Calculated properties

amorphous Al₂O₃ with a surface OH density of 7.2 nm⁻², intact adsorbed CF2, at a coverage of 0.90/nm² | r2SCAN on r2SCAN+rVV10 geometries (remark: one small patch, and a learned potential made the glass; the surface is metastable, as it has a lower form; at best metastable, as a reacted form is lower; a bond of the surface opens) | vacuum-level shift upon adsorption (vs. the adsorbate-free surface) 0.27 eV
bixbyite indium oxide [Ia3̄], copper interstitial migration, path: the lowest for long-range travel, charge +2 | PBEsol (remark: a rival form or path lies close; the supercell may bias an open shell's anisotropy; not checked against measurements) | rate of change of the diffusion barrier with equibiaxial tensile strain in the (001) plane, lowest value over orientations -58 meV/% | dE_m/dε for in-plane biaxial strain, (001) plane (ε > 0 in tension, max. over orientations) -25 meV/% | lower limit over orientations of the slope of hopping barrier versus tensile strain, uniaxial loading along [110] -37 meV/% | (∂Em/∂ε)_max over orientations, uniaxial stress along [110], tension positive 0 meV/%
gas-phase dissociative ionization e⁻ + Si(NH2)(OMe)3 → Si(OMe)3 + NH2⁺ + 2 e⁻ | PBE0-D3(BJ)//ωB97X-D3(BJ) (remark: not checked against measurements) | 0 K thermochemical threshold energy 15.83 eV
SiO₂ (silica) [P3₁21], α-quartz type, under purely uniaxial tensile stress along [101̄1] | HSE06 on r2SCAN geometries (remark: the same calculation in r2SCAN missed its lab check; the indices depend on the axes' setting, which may be turned 180° about c from the usual one) | tensile σ_ideal (estimated at r2SCAN ε_peak) 51.4 GPa
(100)-(2×1) Si₀.₅Ge₀.₅ with one H on each dimer atom, etch step (*Ge)2SiF2 + HF(g) → (*Ge)SiF3 + *GeH (HF breaking the Si-Ge back bond; once the site has reacted with 1 HF), initial bond lengths at one Si site: Si–F 1.60 and 1.60 Å, Si–Ge 2.37 and 2.37 Å, cell area 1.22 nm² | transition-state theory on HSE06-D3(BJ)//r2SCAN+rVV10 (remark: r2SCAN+rVV10 missed its lab check on barriers; a lower path may exist; one random arrangement of the alloy) | log10 of the reaction rate per free site (s⁻¹) from the gas at 1 Torr and 25 °C -18.1 | log10 of the reaction rate per free site (s⁻¹) from the gas at 1 Torr and 250 °C -9.1 | log10 of the reaction rate per free site (s⁻¹) from the gas at 1 Torr and 600 °C -4.2 | base-10 logarithm of the forward rate constant in s⁻¹ at 25 °C, with the adsorbed state as the initial state -12.2 | base-10 logarithm of the forward rate constant in s⁻¹ at 250 °C, with the adsorbed state as the initial state -1.8
Si(100)-(2×1) slab with one OH at the same end of every dimer in a row and one H at the opposite end, Al atom (bonded to 2 C and Cl, and to O of the surface) of intact adsorbed AlMe2Cl, at a coverage of 0.85/nm² | PBEsol ΔSCF on r2SCAN+rVV10 geometries (remark: its lab check passed, but had no case like this; its calibration, in a metal, may not carry over) | binding energy Eb of the aluminum 2p3/2 level with respect to the vacuum level of the surface without adsorbates (calibrated to one measured line) 77.70 eV
Σ35 (513)[11-2] symmetric tilt grain boundary in rock-salt TiC | r²SCAN | shortest C-C contact 1.40 Å | shortest C–Ti interatomic distance 1.99 Å | shortest Ti-Ti contact 2.80 Å
Si₂₈B₆P₄O₇₅ model of BPSG with three B and two P for every 14 Si, reaction B-O + HF → B-F + H-O of one molecule with one B-O bond, at one 1.37 Å bond picked for a low transition state, with the attacked B bonded to 3 O, and the leaving O to 1 B and 1 Si at an angle of 127° to the bond, with the molecule beside it, before it reacts | r2SCAN+rVV10 (remark: the glass is a bond-switching model) | attacked-B Bader charge 2.43 e | partial charge (Bader) on the leaving O -1.62 e | partial charge (Bader) on the molecule's F -0.78 e | atoms-in-molecules (AIM) net charge of the transferred hydrogen 0.75 e